Simulation summary

* tetragonal TiNiIrGa in I-4m2, #119: r2SCAN meta-GGA shear modulus μ 82.9 GPa, Young's modulus of elasticity 220 GPa, Poisson's ratio (μ) 0.33, D_calc 11.4 g/cm³, K 216 GPa, universal elastic anisotropy index 1.3